Computed values

rVV10 gives PdNiMnO6 [No. 149] a Poisson's ratio (Hill average) of 0.259. HSE12 gives Ru2Nb [No. 227] a Poisson's ratio (Hill average) of 0.344, a longitudinal speed of sound in a polycrystal of 6.356 km/s, a transverse speed of sound in a polycrystal of 3.103 km/s and an elastic Debye temperature of 420.6 K. PBEsol gives Ga4InMgSe8 [No. 216] a Poisson's ratio (Hill average) of 0.402. PET-OMat-S (machine-learned potential) predicts that Cu4PdSc [No. 216] has a Poisson's ratio (Hill average) of 0.349, a longitudinal speed of sound in a polycrystal of 4.754 km/s, a transverse speed of sound in a polycrystal of 2.287 km/s and an elastic Debye temperature of 319.2 K. HSE06 predicts that RuPdNi2 [P4/mmm] has a Poisson's ratio (Hill average) of 0.326, a longitudinal speed of sound in a polycrystal of 5.697 km/s, a transverse speed of sound in a polycrystal of 2.897 km/s and an elastic Debye temperature of 418.8 K. PBEsol gives HfRhPtAl [I-4m2] a Poisson's ratio (Hill average) of 0.363. PBEsol predicts that potassium hexafluoroantimonate(V) [No. 225] has a Poisson's ratio (Hill average) of 0.347. BEEF-vdW predicts that SrCa3Rh [Pm-3m] has a Poisson's ratio (Hill average) of 0.253, a longitudinal speed of sound in a polycrystal of 4.006 km/s, a transverse speed of sound in a polycrystal of 2.303 km/s and an elastic Debye temperature of 228.2 K. PBEsol gives CuLa2C [No. 71] a Poisson's ratio (Hill average) of 0.301, a longitudinal speed of sound in a polycrystal of 3.323 km/s, a transverse speed of sound in a polycrystal of 1.774 km/s and an elastic Debye temperature of 203.9 K. PBEsol gives RbMg4P2Sb [P4/mmm] (remark: doubtful: two programs disagree under PBEsol) a Poisson's ratio (Hill average) of 0.339. PBEsol gives ordered Mg0.5Zn0.5Cu [No. 225] (lattice parameters set to MgAg2Zn values) (remark: doubtful) a Poisson's ratio (Hill average) of 0.382, a transverse speed of sound in a polycrystal of 1.308 km/s and an elastic Debye temperature of 173.7 K. PBEsol predicts that Ni5Nb [No. 216] has a Poisson's ratio (Hill average) of 0.291, a longitudinal speed of sound in a polycrystal of 6.499 km/s, a transverse speed of sound in a polycrystal of 3.531 km/s and an elastic Debye temperature of 519.7 K. r2SCAN predicts that CuAgC2 [No. 12] has a Poisson's ratio (Hill average) of 0.388, a longitudinal speed of sound in a polycrystal of 5.249 km/s, a transverse speed of sound in a polycrystal of 2.248 km/s and an elastic Debye temperature of 334.3 K. HSE06 predicts that MgZr3N [Pm-3m] has a Poisson's ratio (Hill average) of 0.260, a longitudinal speed of sound in a polycrystal of 6.528 km/s, a transverse speed of sound in a polycrystal of 3.717 km/s and an elastic Debye temperature of 467.4 K. r2SCAN gives A15 PtTa3 a Poisson's ratio (Hill average) of 0.303, a longitudinal speed of sound in a polycrystal of 4.667 km/s, a transverse speed of sound in a polycrystal of 2.480 km/s and an elastic Debye temperature of 319.2 K. PBEsol predicts that SnInAu2 [No. 6] has a Poisson's ratio (Hill average) of 0.404, a longitudinal speed of sound in a polycrystal of 2.939 km/s, a transverse speed of sound in a polycrystal of 1.180 km/s and an elastic Debye temperature of 144.4 K.